First-principles data

alpha-quartz SiO2 [P3221], nitrogen-magnesium pair (N_O–Mg_Si), charge +1, spin 1, about C1 symmetry, nucleus: O with 1 Si at 1.57 Å and 1 Mg at 1.84 Å, 2.86 Å from the atom with the most spin by HSE → a_iso(¹⁷O) -1.07 MHz, ¹⁷O anisotropic HFCC A_aniso (A∥ = A_iso + 2A_aniso) -1.53 MHz, eQV_zz/h at the ¹⁷O nucleus -2.50 MHz, ηQ 0.29, atomic spin population (Voronoi partitioning) 0.016 electrons, p contribution to the site's PAW-sphere spin magnetisation 0.013 electrons
alpha-Al2O3 [R-3c], Mg on Al's site next to interstitial H, charge +1, spin 1/2, about C1 symmetry, nucleus: O with 3 Al at 1.88 to 1.99 Å, with the most spin by HSE (remark: this charge is never the stable one) → a_iso(¹⁷O) -53.3 MHz, ¹⁷O anisotropic HFCC A_aniso (A∥ = A_iso + 2A_aniso) -122 MHz, eQV_zz/h at the ¹⁷O nucleus -12.6 MHz, ηQ 0.21, atomic spin population (Voronoi partitioning) 0.784 electrons, Ns↑ − Ns↓ in the atom's PAW sphere 0.012 electrons
monoclinic ZrO2 [P21/c], vacancy of O, charge -1, spin 1/2, on the O site with 4 Zr at a mean 2.21 Å, about C1 symmetry, nucleus: O with 3 Zr at 2.05 to 2.14 Å, 5.2 Å from the atom with the most spin by HSE → a_iso(¹⁷O) -6.21 MHz, ¹⁷O anisotropic HFCC A_aniso (A∥ = A_iso + 2A_aniso) -0.60 MHz, eQV_zz/h at the ¹⁷O nucleus -0.78 MHz, ηQ 0.52, atomic spin population (Voronoi partitioning) 0.005 electrons, Ns↑ − Ns↓ in the atom's PAW sphere 0.001 electrons
baddeleyite-type HfO2, hydrogen-lanthanum pair (H_i–La_Hf), charge -1, spin 1/2, about C1 symmetry, nucleus: O with 4 Hf at 2.09 to 2.38 Å, 2.18 Å from the atom with the most spin by PBEsol on HSE06 geometries (remark: this charge is never the stable one) → a_iso(¹⁷O) 1.21 MHz, ¹⁷O anisotropic HFCC A_aniso (A∥ = A_iso + 2A_aniso) -5.10 MHz, eQV_zz/h at the ¹⁷O nucleus 0.84 MHz, atomic spin population (Voronoi partitioning) 0.069 electrons